Computed values

Formula; Symmetry; Case; Method; Remark; Result
Si3C; P3m1, #156; under 5 GPa; GAM; -; volume per atom 13.9 A^3/atom
CsRbK2Zn2O4; Amm2, #38; -; AM05; -; conduction-band effective mass 0.57 m_0
4H-silicon carbide; -; (10-10) biaxial strain, ε = -1.5%; GGA-PBEsol; -; "strain energy per atom 8.434 meV atom⁻¹; average in-plane stress (σ_xx + σ_yy)/2 (tensile > 0) -8.649 GPa"
TaNbV4; F-43m, #216; constrained to the ZrNbV4 lattice; MACE-MPA-0 (machine-learned potential); without LO-TO splitting; highest phonon wavenumber at q = 0 (without LO–TO splitting) 223 cm-1
CaAuLi; Imm2, #44; -; r²SCAN; -; volume per atom 21.9 A^3/atom
VSi; P2_13, #198; -; LDA; -; DOS near E_F (about ±0.2 eV) 0.511 states/eV per atom
Ba2PdCu; R3m, #160; -; GGA-PBEsol; -; incompressibility 19 GPa
SrPd5; P6/mmm, #191; -; SevenNet-l3i5 (machine-learned potential); -; maximum phonon frequency at Γ (simulation cell) 228.1 cm-1